Cs$_{3}$CoO$_{4}$ (Pnma) / r2SCAN+U / width of the fully spin-polarized energy window below the VBM: 0.19 eV / width of the fully spin-polarized energy window above the CBM: 0.44 eV
Na$_{2}$PuS$_{3}$ (C2/m) / r²SCAN / width of the fully spin-polarized energy window below the VBM: 0.85 eV / width of the fully spin-polarized energy window above the CBM: 1.33 eV
Li4Ni5Co3O16 (Cm) / r2SCAN+U / width of the fully spin-polarized energy window below the VBM: 0.63 eV / width of the fully spin-polarized energy window above the CBM: 0.26 eV
Mg$_{2}$Sc$_{3}$TiS$_{8}$ (R$\bar{3}$m) / r²SCAN / width of the fully spin-polarized energy window below the VBM: 1.39 eV / width of the fully spin-polarized energy window above the CBM: 0.31 eV
CH3EuO7S (P43) / r2SCAN+rVV10 / width of the fully spin-polarized energy window below the VBM: 0.15 eV / width of the fully spin-polarized energy window above the CBM: 3.92 eV
K3AgPu2S6 (C2/m) / r2SCAN+rVV10 / width of the fully spin-polarized energy window below the VBM: 0.33 eV / width of the fully spin-polarized energy window above the CBM: 1.31 eV
Cs$_{4}$FeSe$_{4}$ (P4$_{2}$/nmc) / r2SCAN+rVV10 / width of the fully spin-polarized energy window below the VBM: 0.17 eV / width of the fully spin-polarized energy window above the CBM: 1.20 eV
Rb$_{2}$Co(H$_{2}$P$_{2}$O$_{7}$)$_{2}$·2H$_{2}$O (P$\bar{1}$) / r2SCAN+U / width of the fully spin-polarized energy window below the VBM: 0.57 eV / width of the fully spin-polarized energy window above the CBM: 0.87 eV
Cs$_{3}$GdSb$_{2}$O$_{6}$ (P$\bar{3}$m1) / r²SCAN / width of the fully spin-polarized energy window below the VBM: 0.19 eV / width of the fully spin-polarized energy window above the CBM: 0.03 eV
CsRb2CrF6 (P-1) / r2SCAN+U / width of the fully spin-polarized energy window below the VBM: 2.19 eV / width of the fully spin-polarized energy window above the CBM: 0.62 eV
La$_{2}$CoIrO$_{6}$ (P2$_{1}$/c) / r2SCAN+U / width of the fully spin-polarized energy window below the VBM: 0.02 eV / width of the fully spin-polarized energy window above the CBM: 2.40 eV
Gd3OsO7 (Amm2) / r²SCAN / width of the fully spin-polarized energy window below the VBM: 0.03 eV / width of the fully spin-polarized energy window above the CBM: 0.02 eV
Rb$_{5}$Cr$_{2}$S$_{6}$ (C2/c) / r2SCAN+rVV10 / width of the fully spin-polarized energy window below the VBM: 1.44 eV / width of the fully spin-polarized energy window above the CBM: 0.83 eV
Nb$_{3}$BrCl$_{7}$ (Cm) / r2SCAN+rVV10 / width of the fully spin-polarized energy window below the VBM: 0.97 eV / width of the fully spin-polarized energy window above the CBM: 0.35 eV
C12H30Cl2N2NiO6 (P-1) / r2SCAN+rVV10 / width of the fully spin-polarized energy window below the VBM: 0.65 eV / width of the fully spin-polarized energy window above the CBM: 2.00 eV
NiP2O7 (P-1) / r2SCAN+U / width of the fully spin-polarized energy window below the VBM: 0.18 eV / width of the fully spin-polarized energy window above the CBM: 6.28 eV